DFT results

When a neutral Se vacancy (next to 3 Hf) in Hf3SnSe8 in P-3m1 (36-atom cell, from the pure elements) is calculated with PBE+D3(BJ), the formation energy is 2.00 eV.